LAK on r2SCAN geometries run on amorphous multicomponent oxide with In, Ga and Zn cations in a mole ratio of 1:4:1, Ga atom (bonded to 4 O; 3.76 Å from the defect) at interstitial H (charge -1; as a hydroxyl; nearest metals Ga at 2.4 Å, Zn at 2.5 Å, Ga at 2.8 Å, In at 2.8 Å and Zn at 3.0 Å) (remark: such values missed their lab check; a learned potential made the glass; metals trap two of the electrons, and in HSE06 such forms are almost never as stable as charge +1) finished: ⁷¹Ga quadrupole coupling constant (C_Q) = -17.0 MHz
DFT (r2SCAN) run on amorphous In-Ga mixed oxide with a molar In-to-Ga ratio of 1:2, Ga atom (bonded to 4 O; 2.96 Å from the defect) at interstitial H (charge -1; as a hydroxyl; nearest metals Ga at 2.3 Å, Ga at 2.4 Å, Ga at 2.6 Å, Ga at 3.0 Å and In at 3.3 Å) (remark: such values missed their lab check; a learned potential made the glass; metals trap two of the electrons, and in HSE06 such forms are almost never as stable as charge +1) finished: ⁷¹Ga quadrupole coupling constant (C_Q) = -11.9 MHz, quadrupole asymmetry parameter η = 0.85
r2SCAN with semicore states run on amorphous In-Ga oxide (In:Ga = 1:5), Ga atom (bonded to 4 O at 1.81 to 1.88 Å), defect-free, quenched sample 7 (remark: such values missed their lab check; a learned potential made the glass; the sign means little, as η is near 1) finished: ⁷¹Ga quadrupole coupling constant (C_Q) = -18.4 MHz
DFT (r2SCAN) run on Ga2O3 in the amorphous state, Ga atom (bonded to 4 O; 3.65 Å from the defect) at an O vacancy with one H 2.1 Å away (charge -1; as H on metal; the missing O was bonded to 3 Ga; the metals nearest to the vacant site are Ga at 1.4 Å, Ga at 1.6 Å, Ga at 2.2 Å, Ga at 3.2 Å and Ga at 3.6 Å) (remark: such values missed their lab check; a learned potential made the glass; metals trap two of the electrons; the sign means little, as η is near 1) finished: ⁷¹Ga quadrupole coupling constant (C_Q) = 16.9 MHz, quadrupole asymmetry parameter η = 0.92